DFT results

Compound	Space group	System	Functional	Remark	Result
wurtzite Al0.67Sc0.33N with Zn on 8.33% of the cation sites and Ti on 8.33% of the cation sites	-	stress-free, one quasi-random Al24Sc16Ti4Zn4N48 cell, single domain	PBEsol	not checked against measurements	elastic modulus C11 278 GPa; elastic modulus C12 153 GPa; elastic modulus C13 135 GPa; elastic modulus C33 134 GPa; elastic modulus C44 94 GPa
an isolated pair of neutral Be and Rb atoms	-	lowest electronic state found, relative to the separate atoms	scalar-relativistic ωB97M-V	not checked against measurements	V(r = 0.8 Å) 94.87 eV; V(r = 0.9 Å) 64.61 eV; V(r = 1 Å) 44.18 eV; V(r = 1.1 Å) 30.38 eV; V(r = 1.2 Å) 21.18 eV; V(r = 1.3 Å) 15.09 eV
amorphous InGaZnO4 (cooled at 270 K/ps)	-	In atom (with a share of the trapped electrons; neighbours O at 2.11, 2.18 and 2.23 Å; nearest metal In at 2.80 Å; 3.6 Å from the defect) at interstitial H (charge -1; as a hydroxyl; nearest metals Ga at 2.3 Å, Ga at 2.8 Å, In at 3.3 Å, In at 3.3 Å and In at 3.6 Å)	r2SCAN	such values missed their lab check, which had only other elements; a learned potential made the glass; metals trap two of the electrons, and in HSE06 such forms are almost never as stable as charge +1	¹¹⁵In NMR quadrupolar coupling parameter C_Q -293 MHz; EFG asymmetry parameter η 0.27
the gas-phase dissociative ionization e⁻ + CCl2Br → CCl2⁺ + Br + 2 e⁻	-	-	B2GP-PLYP-D3(BJ)//ωB97X-D3(BJ)	not checked against measurements	thermodynamic threshold energy at 0 K 11.29 eV
O-vacancy defect near the interface of an amorphous SiO2 film on amorphous InGaZnO4	-	5.4 Å into the amorphous InGaZnO4 from interface 1, at a site bonded to 2 Ga + 1 In + 1 Zn, Fermi level at the VBM of amorphous InGaZnO4, against O2 molecules	r2SCAN	one site in one model; not checked against measurements	formation energy (q = 0) 4.29 eV
monoclinic HfO2	P21/c	Nb on Hf's site next to a vacancy of O, on the O site with 3 Hf neighbours at a mean 2.08 Å, net spin 0 μB at charge +3 and 1 μB at charge +2	r2SCAN	the pair isn't bound at some charges; such values missed their lab check	relaxation energy in charge state +3, from the equilibrium geometry of charge state +2 1.04 eV; electron–phonon coupling strength (Huang–Rhys factor) in charge state +3, from the geometry of charge state +2 28; 1D effective phonon energy ħΩ, charge +3, +3/+2 CCD 31 meV; relaxation energy in charge state +2, from the equilibrium geometry of charge state +3 1.05 eV; electron–phonon coupling strength (Huang–Rhys factor) in charge state +2, from the geometry of charge state +3 27; 1D effective phonon energy ħΩ, charge +2, +3/+2 CCD 33 meV
a-InGaZnO (In:Ga:Zn = 1:1:4)	-	O atom (neighbours Ga at 1.86 Å (which has 4 O), Ga at 1.87 Å (4 O), Zn at 1.89 Å (4 O)), defect-free, quenched sample 3	r2SCAN	not checked against measurements; a learned potential made the glass	ΔEB(O 1s, initial state) with respect to the pristine-film O average 0.53 eV
gas-phase dissociative electron attachment e⁻ + Rh(EtCp)(CO)2 → Rh(CO)2 + EtCp⁻	-	-	B2GP-PLYP-D3(BJ)//ωB97X-D3(BJ)	not checked against measurements	thermodynamic threshold energy at 0 K 2.40 eV
bilayer of α-In2Se3-type Ga2Se3 (fourfold side down) in AbBcA CaAbC stacking	-	sites lettered from the bottom, anions in capitals	optB86b-vdW	not checked against measurements; rough, as the gap is nearly or fully closed; sensitive to the choice of valence shells	energy relative to AbBcA BcCaB stacking 9.4 meV per unit cell; interlayer gap Δz between the interfacial atomic planes 3.205 Å
α-cristobalite SiO2(101) with a single-silanol density of 4.9 nm⁻²	-	band of the antisymmetric deformation of CH3 bonded to N (8 modes per cell) at the reacting site after the step O-H* + HfCp(NMe2)3 → O-Hf(C5H5)(NMe2)2* + HNMe2, 1.6 nm² cell	PBEsol	not checked against measurements; the product may have lower forms	out-of-plane IR intensity per cell 44 km/mol
perovskite-phase SrTiO3 with Ba occupying 1 of the Sr sites in 4 formula units	-	(001) film clamped to the lattice of SrVO3, space group Cmm2, pseudocubic axes a ≤ b, single domain at 0 K and fixed strain	r2SCAN+rVV10 with PBEsol's Born charges and ε∞	this method missed its lab check; for one orientation of the dopants; the cell is polar, so this may be a frozen ferroelectric's response; omits the quantum motion that keeps real SrTiO3 non-polar	mean static dielectric constant ε0 63.7; static εr perpendicular to the film surface 38.0; εs along a 70.5; static relative permittivity along the b axis 82.6; static permittivity εc 38.0
BaAg5	P6/mmm	-	r2SCAN + Boltzmann transport	this method missed its lab check	electrical resistivity due to phonon scattering at 373 K, current along a 45.8 μΩ·cm; ρph along the c axis at 373 K 15.0 μΩ·cm; phonon-limited electrical resistivity at 373 K, averaged over directions 27.2 μΩ·cm